SrPt$_{3}$Al$_{2}$ (P6/mmm, No. 191) | the RPA on formation and cohesion (on PBEsol's orbitals) | RPA formation energy: -1.06 eV/atom
MgNi$_{7}$ (Fm$\bar{3}$m, No. 225) | r²SCAN | maximum local magnetic moment: 0.80 μB | saturation magnetization: 0.54 T | absolute value of the spin polarization at E$_{F}$: 64 % | energy by which FM order is favored over the best competing order: 44 meV per magnetic atom
TlGd$_{4}$O$_{4}$Br (P4$_{2}$/mmc, No. 131) | r²SCAN | atomic volume: 20 Å³/atom
MoPtGa$_{3}$Al$_{3}$ (Cmmm, No. 65) | r²SCAN | atomic volume: 18 Å³/atom
LuOCl (P4/nmm, No. 129) | HSE06 | net magnetization: 0.0 μB per atom
Gd$_{2}$NI$_{3}$ (C2/m, No. 12) | r2SCAN+rVV10 | maximum local magnetic moment: 6.90 μB | saturation magnetization: 0.00 T
Ta2WSi6 (C222) | r²SCAN | atomic volume: 14 Å³/atom
LaY$_{2}$ScO$_{6}$ (P$\bar{1}$, No. 2) | PBE | atomic volume: 15 Å³/atom